- RbAl₇O₂N₆(010) surface in Cmc2₁, no. 36: band alignment in G0W0 (on r²SCAN's bands) G0W0 ionization potential of the most stable surface 2.79 eV, EA (G0W0) -3.04 eV
- K₂PdC₂ in P3̄m1, no. 164: r²SCAN volume 23.8 Å^3/atom
- Sc₅HfN₄ in C2/m, no. 12: r²SCAN magnetic moment 0.00 μB/atom
- CdZn₄Te₅(112̄0) surface in P3m1, no. 156: r²SCAN+rVV10 surface energy 0.36 J/m²
- MgBe2Te3 in Cmc21, carriers: holes: HSE06 hole mass m_h along the lowest-mass direction with the HSE06 hybrid functional 0.40 mₑ, HSE06 hole effective mass along the heaviest direction 0.86 mₑ, assured hole DOS mass m_dh calculated with the HSE06 hybrid functional 0.51 mₑ, hole Fermi surface complexity factor (HSE06) 0.9, assured HSE06 complexity factor for holes 0.9, minimum vertical separation between the two highest valence bands near the VBM (HSE06) 0.04 eV
- KTi₆Ru₆Al₂Bi₂ in P4̄m2, no. 115: r²SCAN compression modulus 82 GPa
- MgHg₂CdTe₄ in I4̄2m, no. 121, neutral missing Cd atom (VCd), Cd-rich conditions: r²SCAN+rVV10 E_form 2.48 eV
- CrSi₆₃ in P4̄3m, no. 215: HSE06 calculated band gap E_g 1.02 eV
- Y2Bi12ScIrO24 in R-3: r²SCAN volume 16.6 Å^3/atom
- MgCdSi₂P₄ in I4̄, no. 82: r²SCANh magnetic moment 0.00 μB/atom
- CaZnPbAs₂(101̄7) surface in R3m, no. 160: r²SCAN+rVV10 surface energy 0.62 J/m²
- Si5As6O25 in R3: r²SCAN shear modulus 53 GPa, elastic modulus 128 GPa